Simulation summary

## bare Cu(111) surface relative to amorphous SiO₂ with 4.1 OH nm⁻², initial uptake of tetraisopropoxohafnium after the inhibitor acetylacetone (enol) (100 Pa; a full layer wherever it stays), precursor partial pressure 10 Pa
transition-state theory on optB88-vdW//r2SCAN+rVV10 (no better than guessing on published processes) results
remark: r2SCAN+rVV10 missed its lab check on sticking probabilities; first steps on ideal surfaces, not a film's selectivity; one patch of a glass that a learned potential made; the slab has a lower form; this approach missed its lab check on selectivity
log10 of the ratio of the uptake rate on Cu(111) to that on SiO₂ at 150 °C: 0.0